DFT results

1. ordered W0.75Mo0.25Fe2 (P3m1), (10-10) plane strained biaxially by +2%, remaining dimensions unchanged: SevenNet-0 (machine-learned potential) E_strain 16.45 meV atom⁻¹, mean in-plane normal stress in the tension-positive convention 9.990 GPa